Computed values

trigonal Co₂Sn₂Si (P3̄m1, trigonal) by HSE06 (remark: without LO-TO splitting) => highest Γ-point phonon frequency 370 cm^-1